{"formula": "(BrCl)2(BrF3)", "sg": "No. 1", "xc": "DD-r²SCANH with spin-orbit coupling", "Eg^dir − Eg (DD-r2SCANH) [eV]": 0.03}
{"formula": "SrBe3O4 (strontium beryllium oxide)", "sg": "No. 190", "xc": "DD-r²SCANH with spin-orbit coupling", "Eg^dir − Eg (DD-r2SCANH) [eV]": 0.00}
{"formula": "CaSnN2 (calcium tin nitride)", "sg": "No. 166", "xc": "DD-r²SCANH with spin-orbit coupling", "Eg^dir − Eg (DD-r2SCANH) [eV]": 0.06}